{"formula": "intermetallic CsRb2Bi", "sg": "Fm-3m", "xc": "HSE", "density [g/cm³]": 4.477, "mean distance to the nearest neighbour [Å]": 3.953, "lattice constant a [Å]": 9.129, "mean distance from the Bi site to its 8 nearest neighbours [Å]": 3.953}
{"formula": "ordered SnS1.5Te0.5", "sg": "Pm", "case": "keeping the W2S3Te lattice", "xc": "rev-vdW-DF2", "density of states within about 0.2 eV of the Fermi level [states/eV per atom]": 0.419}
{"formula": "yttrium nickel indium silicide YNiInSi2", "sg": "I-4m2", "xc": "GGA-PBEsol", "remark": "without LO-TO splitting", "highest zone-center phonon frequency [cm⁻¹]": 467}
{"formula": "In2Al2NP3", "sg": "Pmm2", "case": "+3% uniaxial strain along [010], other dimensions held", "xc": "HISS", "calculated band gap [eV]": 1.07}
{"formula": "NiCo2Sn2", "sg": "P3m1", "xc": "GGA-PBEsol", "density of states within about 0.2 eV of the Fermi level [states/eV per atom]": 0.980, "shear modulus (Hill average) [GPa]": 67.28, "Young's modulus (Hill average) [GPa]": 176.8, "elastic constant C11 [GPa]": 262.0, "elastic constant C12 [GPa]": 150.5, "elastic constant C13 [GPa]": 69.55}
{"formula": "BaSrMg2SiGe", "sg": "Imm2", "xc": "optB86b-vdW", "density of states within about 0.4 eV of the Fermi level [states/eV per atom]": 0.156}
{"formula": "barium nickel oxide Ba3NiO4", "sg": "R-3c", "xc": "PBEsol+SOC", "largest spin moment on one atom [μB]": 1.249, "largest orbital moment on one atom, in size [μB]": 0.111}
{"formula": "KLaPo2", "sg": "P6_3/mmc", "xc": "HSE", "formation energy [eV per atom]": -1.48}
{"formula": "In5AlAs3P3", "sg": "P3m1", "xc": "r²SCAN", "hole mass (harmonic mean over directions) [m_e]": 0.135}
{"formula": "AgSbF6 (silver hexafluoroantimonate)", "sg": "R-3", "xc": "HSE", "formation energy [eV per atom]": -2.15}
{"formula": "sodium beryllium arsenide NaBeAs", "sg": "P-6m2", "xc": "GGA-PBEsol", "remark": "without LO-TO splitting", "highest zone-center phonon frequency [cm⁻¹]": 588}
{"formula": "Ti4C", "sg": "I41/amd", "xc": "SOGGA", "density of states within about 0.2 eV of the Fermi level [states/eV per atom]": 1.123}
{"formula": "Sn4Ge3Pb3", "sg": "R3m", "xc": "rev-vdW-DF2", "volume [Å³ per atom]": 35.3}
{"formula": "Zr2Pt2GaSb", "sg": "I-42d", "case": "+0.8% uniaxial strain along [110]", "xc": "GGA-PBEsol", "remark": "doubtful", "mean electronic relative permittivity": 17.69, "long-wavelength refractive index (mean over directions)": 4.206}
{"formula": "intermetallic Ta2NbIn", "sg": "P4/mmm", "xc": "HSE", "remark": "doubtful", "mean Fermi velocity [10⁵ m/s]": 4.195}
{"formula": "intermetallic Fe3Rh", "sg": "Pm-3m", "xc": "HSE12", "remark": "not the ground state", "volume [Å³ per atom]": 13.4}
{"formula": "NbRuCuAl", "sg": "F-43m", "xc": "LDA", "density of states within about 0.2 eV of the Fermi level [states/eV per atom]": 0.923, "mean Fermi velocity [10⁵ m/s]": 2.573, "shear modulus (Hill average) [GPa]": 44.08, "Young's modulus (Hill average) [GPa]": 123.8, "elastic constant C11 [GPa]": 236.4, "elastic constant C12 [GPa]": 203.7}
{"formula": "intermetallic Sc2Co3Pt", "sg": "R-3m", "xc": "HSE", "calculated band gap [eV]": 0.00}
{"formula": "platinum mercury fluoride PtHgF6", "sg": "R-3", "xc": "evGW0@r2SCAN", "calculated smallest direct gap [eV]": 4.752}
{"formula": "ordered Sr1.75Ca0.25N", "sg": "R3m", "xc": "HISS", "lowest optical phonon at the zone centre (negative if imaginary) [cm⁻¹]": 91.99}
{"formula": "KTlPdCl3Br", "sg": "Pm", "xc": "GGA-PBEsol", "volume [Å³ per atom]": 30.0}
{"formula": "potassium platinum selenide K2PtSe2", "sg": "Immm", "xc": "GGA-PBEsol", "volume [Å³ per atom]": 26.4}
{"formula": "intermetallic MgLaYAl", "sg": "F-43m", "xc": "LAK", "formation energy [eV per atom]": -0.33}
{"formula": "C6N4 (tetracyanoethylene)", "sg": "P2_1/c", "case": "under 2 GPa", "xc": "HSEsol", "calculated band gap [eV]": 2.75}